1. fcc Ir Σ5 (310)[001] symmetric tilt grain boundary with Cu segregant, replacing Ir, 4.28 solute atoms per nm²: PBEsol+SOC + Landauer transport (remark: the same calculation in r2SCAN missed its lab check on pure metals' clean boundaries; may not be converged) added area-specific resistance vs. the undoped boundary -0.062 fΩ m², AR 0.764 fΩ m², mean reflection coefficient for electrons 59.8 %, Landauer conductance per unit area 0.7831 ×10¹⁵ S/m²